First-principles data

PBE predicts that cubic SrVO3 (space group Pm-3m) (spins ferromagnetic) has an electronic DOS in a window of about ±0.4 eV centered on the Fermi energy of 0.343 states/eV per atom and a spin polarization P close to the Fermi level of 16.67 %.

PBEsol gives rhombohedral Ge4 Hf1 N8 Si1 (space group R3m) (remark: without LO-TO splitting) a top zone-centre optical mode of 951 cm-1.